[DFT (PBE)] epsilon-TiH2 in I4/mmm, (101) surface, 10.1 Å film: work function Φ = 4.11 eV
[DFT (LDA)] (001) WMo2 surface in Fmmm, orthorhombic, 6.7 Å film: work function Φ = 4.66 eV
[DFT (r2SCAN)] (10-10) TiCrP surface in P-62m, hexagonal, 11.1 Å film (remark: doubtful): work function Φ = 3.96 eV
[DFT (PBEsol)] W, (110)-oriented film, about 9 Å thick, with Mo for the outermost W: work function Φ = 4.71 eV
[WC] Cd2SeTe in P4/nmm, (100) surface, 6.3 Å film: work function Φ = 4.93 eV
[PBE+U] CaSb2, (010)-oriented film, about 9 Å thick: work function Φ = 3.78 eV
[WC] Ti2Ag in I4/mmm, (001) surface, 18.1 Å film: work function Φ = 3.48 eV
[rev-vdW-DF2] PdAs2 in I4/mmm, sheet, 1 layer: work function Φ = 4.59 eV